Computed values

Crystal, Space group, System, experimental value, Method, Remark, Result
Ge2SnTiO6, No. 99, -, -, PBEsol, -, min. optical phonon freq. at Γ (imag. as negative) -169.3 cm⁻¹; ε∞ (isotropic average) 6.238
Na2BaMgP2O8, No. 147, "-2.25% biaxial strain in the (0001) plane, other dimensions held", -, PET-MAD-S 1.6 (machine-learned potential), -, "strain energy per atom 9.708 meV atom⁻¹; average in-plane normal stress (+ tensile, − compressive) -6.099 GPa"
LaMnPO, No. 129, at 4 GPa, -, optB88-vdW+U, -, magnetic moment 0.00 μB per atom
Sc2AlBN4, P3m1, at 8 GPa, -, SevenNet-l3i5 (machine-learned potential), -, mean atomic volume 10.9 A^3/atom
La2YAl3O9, P-3m1, -0.8% uniaxial strain along [11-20], -, AM05, doubtful, directionally averaged hole effective mass (harmonic mean) 0.857 mₑ
Ta, Im-3m, at 2 GPa, "Ta (Im-3m) at ambient pressure: shear modulus = 69 GPa (0 K), C12 = 157.4 GPa (single crystal, 298 K), Poisson's ratio = 0.342 (fiber); Ta (bcc, Im-3m) at ambient pressure: Young's modulus = 185 GPa, C11 = 267 GPa; Ta (cubic, Im-3m) at ambient pressure: C44 = 82.6 GPa (single crystal, 298 K)", EAM (force field), -, G_VRH 68.33 GPa; Young's modulus (Voigt–Reuss–Hill average) 184.1 GPa; elastic stiffness constant C11 266.1 GPa; elastic stiffness constant C12 168.6 GPa; elastic stiffness constant C44 85.67 GPa; Poisson's ratio νH in the Hill approximation 0.347
gallium mononitride (GaN), -, atomically thin sheet, -, rSCAN, doubtful, min. optical phonon freq. at Γ (imag. as negative) 281.1 cm⁻¹
CuInIr4O8, F-43m, +1.2% uniaxial strain along [110], -, LDA, -, density of states within about 0.4 eV of the Fermi energy 0.336 states/eV per atom